First-principles data

optB88-vdW//r²SCAN+rVV10 run on bare TiN(100), WCl5 adsorbed on a full inhibitor layer of aniline (bound by aniline → C6H6N* + ½ H2; 4.5 per nm²), 1.78 nm² cell (remark: not checked against measurements; its electronic state is in doubt; the adsorbed precursor is ionized, so this holds only at about one per cell) finished: adsorption energy of the intact molecule, negative when bound = -0.88 eV
optB88-vdW//r²SCAN+rVV10 run on amorphous Si3N4 with 4.3 NH2 and 4.3 NH per nm², carrying the product of Mo(C6H6)2 → Mo(C6H6)* + C6H6, H2 adsorbed, surface cell area 1.16 nm² (remark: not checked against measurements; includes a rearrangement of the surface; one patch of a glass that a learned potential made; the adsorbed molecule has a nearly broken bond; the precursor's own reaction is doubtful; the slab has a lower form) finished: adsorption energy of the intact molecule, negative when bound = -0.09 eV
r²SCAN+rVV10 run on clean W(110), (cyclopentadienyl)trimethoxohafnium adsorbed on a full inhibitor layer of acetylacetone (enol) (bound by Hacac → C5H7O2* + ½ H2; 2.7 per nm²), less one molecule per cell,, surface cell area 1.48 nm² (remark: not checked against measurements) finished: adsorption energy of the intact molecule, negative when bound = -2.23 eV
rev-vdW-DF2//r²SCAN+rVV10 run on bare Ru(0001), (benzene)(1,3-cyclohexadiene)ruthenium adsorbed on a full inhibitor layer of (dimethylamino)trimethylsilane (bound by SiMe3(NMe2) → SiC5H14N* + ½ H2; 1.9 per nm²), 1.57 nm² cell (remark: not checked against measurements) finished: adsorption energy of the intact molecule, negative when bound = -0.54 eV
r²SCAN+rVV10 run on amorphous SiO2 surface bearing 4.1 OH groups per nm², triethylaluminium adsorbed on a full inhibitor layer of (dimethylamino)trimethylsilane (bound by SiMe3(NMe2) + H* → SiC3H9* + C2H7N; 2.8 per nm²), surface cell area 1.45 nm² (remark: not checked against measurements; one patch of a glass that a learned potential made; the slab has a lower form) finished: adsorption energy of the intact molecule, negative when bound = -0.70 eV
r²SCAN+rVV10 run on amorphous HfO2 surface bearing 6.7 OH groups per nm², MoO2Cl2 adsorbed on a full inhibitor layer of butanethiol (bound by BuSH + OH* → C4H9S* + H2O; 3.3 per nm²), less one molecule per cell,, surface cell area 1.19 nm² (remark: not checked against measurements; one patch of a glass that a learned potential made) finished: adsorption energy of the intact molecule, negative when bound = -1.19 eV
rev-vdW-DF2//r²SCAN+rVV10 run on bare Mo(110), Mo(C6H6)2 adsorbed on a full inhibitor layer of aniline (bound by aniline → C6H6N* + ½ H2; 2.6 per nm²), 1.54 nm² cell (remark: not checked against measurements; a structure isn't fully relaxed) finished: adsorption energy of the intact molecule, negative when bound = -0.54 eV
ωB97M-V//r²SCAN+rVV10 run on amorphous Al2O3 surface bearing 7.2 OH groups per nm², WOCl4 adsorbed, surface cell area 1.11 nm² (remark: not checked against measurements; includes a surface proton's move; one patch of a glass that a learned potential made; the slab has a lower form) finished: adsorption energy of the intact molecule, negative when bound = -1.88 eV